Computed values

Calculations on tetragonal Al<sub>2</sub>Zn<sub>2</sub>Ca (space group I4/mmm) ((110)-oriented single crystal, current direction [1-10], completely diffuse boundary scattering at the surfaces) with r2SCAN + a Boltzmann size-effect model (remark: not checked against measurements; its bulk resistivity comes from a calculation that missed its lab check) yield a 295 K resistivity of a 5 nm-thick film of 19.2 micro-ohm cm, a 295 K resistivity of a 10 nm-thick film of 13.6 micro-ohm cm and a 295 K resistivity of a 20 nm-thick film of 10.6 micro-ohm cm.
With r2SCAN meta-GGA, we obtain for an O atom (neighbours Ga at 1.84 Å (which has 3 O), Ga at 1.87 Å (4 O), Zn at 1.91 Å (4 O); 2.87 Å from the defect) at an O vacancy (charge +1; the missing O was bonded to 2 Ga and 1 Zn; nearest metals Ga at 1.7 Å, Ga at 1.8 Å, Zn at 2.2 Å, Zn at 3.0 Å and Ga at 3.0 Å) in gallium zinc oxide (amorphous, 2 Ga per 1 Zn) (remark: not checked against measurements; a learned potential made the glass; this form is never the stable one in HSE06) an isotropic component of the ¹⁷O hyperfine tensor of -34.1 MHz, a smallest-magnitude principal value of the ¹⁷O hyperfine tensor of -24.2 MHz, an intermediate-magnitude ¹⁷O A-tensor principal component of -24.5 MHz and a principal ¹⁷O hyperfine coupling constant of largest magnitude of -53.5 MHz.
Calculations on the reaction CNH2* → NH2* + C* on Si-terminated tetragonal WSi2(112) with harmonic transition-state theory on r2SCAN+rVV10//rev-vdW-DF2 (remark: the same calculation in rev-vdW-DF2 missed its lab check on barriers; the surface itself rearranges) yield a base-10 logarithm of the forward reaction rate constant in s⁻¹ at 200 °C of 2.2, a base-10 logarithm of the forward reaction rate constant in s⁻¹ at 300 °C of 4.0, a base-10 logarithm of the forward reaction rate constant in s⁻¹ at 400 °C of 5.3 and a common logarithm of the rate constant of the back reaction in s⁻¹ per site, at 300 °C and unit coverages of -1.8.
With harmonic transition-state theory on optB88-vdW//rev-vdW-DF2, we obtain for the reaction CH<sub>2</sub>CHCCHCHCHC* + O* → CHCHCCHCHCHC* + OH* on the Rh(111) surface (remark: the same calculation in rev-vdW-DF2 missed its lab check on barriers) a log10 of the forward rate coefficient in s⁻¹ per surface site at 200 °C, for unit coverages of the reactants of -0.6, a log10 of the forward rate coefficient in s⁻¹ per surface site at 300 °C, for unit coverages of the reactants of 1.8, a log10 of the forward rate coefficient in s⁻¹ per surface site at 400 °C, for unit coverages of the reactants of 3.5 and a common logarithm of the rate constant of the back reaction in s⁻¹ per site, at 300 °C and unit coverages of 3.2.
Calculations on the gas-phase dissociation GeMe3(vinyl) → GeMe3 + C2H3 with CCSD(T)//ωB97X-D3(BJ) (remark: not checked against measurements) yield a D_0 of 3.84 eV.
Calculations on decomposition of surface-bound CH<sub>2</sub>NCH to CH<sub>2</sub>N* and CH* on Ru/Si-terminated CsCl-type RuSi (110) with optB88-vdW//rev-vdW-DF2 (remark: not checked against measurements) yield a reaction energy with each species adsorbed separately of -0.45 eV.
With PBE0-D3(BJ)//ωB97X-D3(BJ), we obtain for electron-impact ion-pair formation from gas-phase POF giving PO⁺ and F⁻ (remark: not checked against measurements) a 0 K thermochemical limit for the reaction of 10.87 eV.
With B2GP-PLYP-D3(BJ)//ωB97X-D3(BJ), we obtain for the gas-phase dissociative electron attachment e⁻ + Sn(OMe)4 → Sn(OMe)3 + OCH3⁻ (remark: not checked against measurements) a 0 K thermochemical limit for the reaction of 1.61 eV.